First-principles data

At the PBE level, Sc2InGaN4 (space group Pmm2) (+1% biaxial strain in the (001) plane, other dimensions held) shows an electron effective mass m* of 0.32 m₀.